First-principles data

1. tetragonal Mg3NbIr4 in #141: r2SCAN calculated band gap 0.0 eV
2. RhPdAs in P4/nmm: HISS calculated band gap 0.0 eV
3. monoclinic Hf2Te in #12, ε_biax = +1% in the (001) plane: HSEsol calculated band gap 0.0 eV
4. stannite Cu2CdSnTe4: HSE06 calculated band gap 0.7 eV
5. orthorhombic Mn3PdNi4 in #25: HSE06 (remark: not the ground state) calculated band gap 0.0 eV
6. K2SnSeTe in P21/m: HSE06 calculated band gap 1.2 eV
7. orthorhombic Ta2SnSe4 in #44, ε_biax = +2.4% in the (100) plane: r2SCAN calculated band gap 0.0 eV
8. LaCN2Cl in P21/m, -3.6% biaxial strain in the (001) plane, other dimensions held: HSE06@PBE calculated band gap 5.0 eV
9. CHF3 in P63, at 8 GPa: r2SCANh calculated band gap 12.2 eV
10. cubic K2NaUI6 in #225: r2SCAN (remark: doubtful) calculated band gap 0.0 eV
11. triclinic ordered Ta1.5Nb0.5O5 in #1, ε_[100] = +3%, uniaxial: DD-RSH-CAM calculated band gap 5.2 eV
12. orthorhombic CdCu2O3 in #65: HSE06 calculated band gap 0.0 eV
13. orthorhombic HfNb2MoAs4 in #25: PBEsol calculated band gap 0.0 eV
14. tetragonal SbOCl in #129, in the SbOBr lattice: HSE06+D3 calculated band gap 2.8 eV
15. kesterite Cu2ZnSnSe4 in #82, -3% [100] uniaxial strain, lateral dimensions fixed: PBEsol calculated band gap 0.0 eV [lab value: unstrained Cu2ZnSnSe4 (kesterite, I-4): band gap 1.0 eV (approximate value)]
16. orthorhombic Cu2ZnGeS4 in #40, ε_biax = +0.75% in the (100) plane: AM05 calculated band gap 0.0 eV [lab value: unstrained Cu2ZnGeS4 (phase not stated): band gap 2.0 eV (direct)]
17. tetragonal YZrPt6 in #123: HSE06 calculated band gap 0.0 eV
18. monoclinic RbKMoCl4Br2 in #5: HSE06 calculated band gap 1.3 eV
19. hexagonal NaAlO2 in #194: MS-PBEl calculated band gap 2.2 eV
20. Hf4VS8Te2 in P3m1: HSE06 calculated band gap 0.0 eV
21. Ni2SiO4 spinel, ε_biax = +2% in the (001) plane: r2SCAN calculated band gap 2.2 eV
22. orthorhombic SbNO2Cl6 in #65: HSE06+D3(BJ) calculated band gap 1.9 eV
23. CH7Al3O in P-1: DD-r2SCANH calculated band gap 4.1 eV
24. CuAl3As2Se2 in P-4m2: DD-RSH-CAM calculated band gap 2.3 eV